formula & case & theory & remark & result \\
\hline
surface-bound C atom on a slab of Ti₅Si₃(0001) with Si and Ti in the top layer & 2.1 C atoms/nm², most stable site & rev-vdW-DF2 & this method missed its lab check on pure metals & formation energy of adsorbed carbon from CH₄(g) with 2 H₂(g) as byproduct (negative means exothermic) 0.83 eV \\
clean InAs(001)-β2(2×4) & reaction GaCl(g) → GaCl* (adsorption of a growth species), 2.96 nm² cell & r2SCAN+rVV10 & not checked against measurements & E_ads (negative for exothermic adsorption) -1.51 eV \\
phosphorus atom adsorbed on the (0001) surface of titanium & 1.9 P atoms/nm², most stable site & BEEF-vdW on rescaled rev-vdW-DF2 geometries & the same calculation in rev-vdW-DF2 missed its lab check on pure metals; magnetic, but relaxed without spin & reaction energy ΔE of PH₃(g) → P(ads) + 3/2 H₂(g) (ΔE < 0 exothermic) -2.24 eV \\
one H2O molecule on free-standing graphene with a 16-atom hole (four rings, fused as in pyrene) whose 10 rim atoms each carry one F & - & rev-vdW-DF2 on r2SCAN+rVV10 geometries & r2SCAN+rVV10 missed its lab check on the few such cases measured & E(physisorbed system) − E(clean surface) − E(free adsorbate) -0.197 eV \\
atomic B on the Si-terminated hexagonal MoSi2(10-11) surface & 1.4 B atoms/nm², most stable site & rev-vdW-DF2 & this method missed its lab check on pure metals & reaction energy ΔE of BH₃(g) → B(ads) + 3/2 H₂(g) (ΔE < 0 exothermic) -0.88 eV \\
H-covered AlN(0001) & reaction InCH3(g) → InCH3* (adsorption of a growth species), H on three top atoms in four, 1.00 nm² cell & r2SCAN+rVV10 & not checked against measurements & E_ads (negative for exothermic adsorption) -2.74 eV \\
phosphorus atom adsorbed on the (100) surface of copper & 1.7 P atoms/nm², most stable site & BEEF-vdW on rescaled rev-vdW-DF2 geometries & the same calculation in rev-vdW-DF2 missed its lab check on pure metals & reaction energy ΔE of PH₃(g) → P(ads) + 3/2 H₂(g) (ΔE < 0 exothermic) -0.88 eV \\
one Ar atom on free-standing graphene with a divacancy rebuilt as three pentagons and three heptagons & - & rev-vdW-DF2 on r2SCAN+rVV10 geometries & r2SCAN+rVV10 missed its lab check on the few such cases measured & E(physisorbed system) − E(clean surface) − E(free adsorbate) -0.093 eV \\